First-principles data

When an O vacancy with added N near the interface of amorphous HfO2 on amorphous In3GaZn2O8 (0.0 Å into the amorphous HfO2 from interface 2) is calculated with HSE06 (remark: one site in one model; includes a wider rearrangement of the stack; a lower structure may be missing; a nearby site is lower; a lower state of another sort isn't counted; not checked against measurements), the binding energy (positive if bound) relative to a free N atom (Fermi level at the VBM of amorphous In3GaZn2O8) is 5.50 eV. We ran HISS on V_O–N complex near the a-SiO2/a-InGaZnO4 interface (5.6 angstroms inside the SiO2 (amorphous) from interface 1) (remark: one site in one model; not checked against measurements) and found that its binding energy (positive if bound) relative to a free N atom (charge +1 before and after) is 2.02 eV and its binding energy (positive if bound) relative to a free N atom (charge 0 before and after) is 5.18 eV.